IrO6Sr2Zn (I4/m, tetragonal) by r2SCAN shifted to the HSE06 gap -> refractive index at long wavelengths 2.50, electronic permittivity 6.23, refractive index at 589 nm 3.02, birefringence at long wavelengths 0.057, birefringence at 589 nm 0.202, onset of direct absorption at 1 per μm 2.16 eV
AgCoF6Rh (P312, trigonal) by r2SCAN+U shifted to the HSE06 gap -> refractive index at long wavelengths 1.70, electronic permittivity 2.88, refractive index at 589 nm 1.74, birefringence at long wavelengths 0.033, birefringence at 589 nm 0.030, Abbe number 19
Ca2Li3O6Os (C2/m, monoclinic) by r2SCAN shifted to the HSE06 gap -> refractive index at long wavelengths 1.97, electronic permittivity 3.88, refractive index at 589 nm 2.03, birefringence at long wavelengths 0.053, birefringence at 589 nm 0.053, Abbe number 18
C18H18GeSn (P-1, triclinic) by r2SCAN+rVV10 shifted to the HSE06 gap -> refractive index at long wavelengths 1.82, electronic permittivity 3.30, refractive index at 589 nm 1.87, birefringence at long wavelengths 0.134, birefringence at 589 nm 0.148, Abbe number 23
Cs2NaAmI6 (Fm-3m) by r2SCAN+rVV10 shifted to the HSE06 gap -> refractive index at long wavelengths 1.89, electronic permittivity 3.59, refractive index at 589 nm 1.88, onset of direct absorption at 1 per μm 1.84 eV, computed onset above band gap 0.13 eV, onset of direct absorption at 10 per μm 2.06 eV
S12Sm6U (R-3, rhombohedral) by r2SCAN+rVV10 shifted to the HSE06 gap -> refractive index at long wavelengths 2.53, electronic permittivity 6.40, refractive index at 589 nm 2.78, birefringence at long wavelengths 0.044, birefringence at 589 nm 0.079, onset of direct absorption at 1 per μm 2.39 eV
RhRuF6 (R-3) by r2SCAN shifted to the HSE06 gap -> refractive index at long wavelengths 2.20, electronic permittivity 4.84, refractive index at 589 nm 2.45, birefringence at long wavelengths 0.096, birefringence at 589 nm 0.143, onset of direct absorption at 1 per μm 2.65 eV
Ag2GeIn2O6 (C2/m, monoclinic) by r2SCAN shifted to the HSE06 gap -> refractive index at long wavelengths 1.98, electronic permittivity 3.93, refractive index at 589 nm 2.04, birefringence at long wavelengths 0.046, birefringence at 589 nm 0.050, onset of direct absorption at 1 per μm 3.45 eV
Ba4Ir3LaO12 (C2/m, monoclinic) by r2SCAN shifted to the HSE06 gap -> refractive index at long wavelengths 2.88, electronic permittivity 8.30, refractive index at 589 nm 2.36, birefringence at long wavelengths 0.710, birefringence at 589 nm 2.335, onset of direct absorption at 1 per μm 1.35 eV
Br7Fr3Sn2 (I4/mmm, tetragonal) by r2SCAN+rVV10 shifted to the HSE06 gap -> refractive index at long wavelengths 2.25, electronic permittivity 5.05, refractive index at 589 nm 2.50, birefringence at long wavelengths 0.255, birefringence at 589 nm 0.245, onset of direct absorption at 1 per μm 1.32 eV
C12H14Br2CuN2 (P2_1/c, monoclinic) by r2SCAN+rVV10 shifted to the HSE06 gap -> refractive index at long wavelengths 1.79, electronic permittivity 3.19, refractive index at 589 nm 1.83, birefringence at long wavelengths 0.180, birefringence at 589 nm 0.182, Abbe number 21
As2Ca4Te (Fd-3m, cubic) by r2SCAN+rVV10 shifted to the HSE06 gap -> refractive index at long wavelengths 2.33, electronic permittivity 5.44, refractive index at 589 nm 2.58, onset of direct absorption at 1 per μm 2.81 eV, computed onset above band gap 0.74 eV, onset of direct absorption at 10 per μm 3.05 eV
C14H10ClN3O3S (P-1) by r2SCAN+rVV10 shifted to the HSE06 gap -> refractive index at long wavelengths 1.86, electronic permittivity 3.47, refractive index at 589 nm 1.94, birefringence at long wavelengths 0.390, birefringence at 589 nm 0.473, Abbe number 12
Cs2Se4SrZn2 (C2/m, monoclinic) by r2SCAN+rVV10 shifted to the HSE06 gap -> refractive index at long wavelengths 2.19, electronic permittivity 4.78, refractive index at 589 nm 2.30, birefringence at long wavelengths 0.061, birefringence at 589 nm 0.068, Abbe number 14
K3Fe2(PO4)3 (C2/c) by r2SCAN+U shifted to the HSE06 gap -> refractive index at long wavelengths 1.67, electronic permittivity 2.79, refractive index at 589 nm 1.71, birefringence at long wavelengths 0.040, birefringence at 589 nm 0.047, Abbe number 24
GeIn2N4Zn (I-42m, tetragonal) by r2SCAN shifted to the HSE06 gap -> refractive index at long wavelengths 2.47, electronic permittivity 6.10, refractive index at 589 nm 2.63, birefringence at long wavelengths 0.006, birefringence at 589 nm 0.081, onset of direct absorption at 1 per μm 1.56 eV